Calculated properties

CuMgZnTe3 [P-1]
functional: r2SCAN+rVV10
volume: 26.9 Å³/atom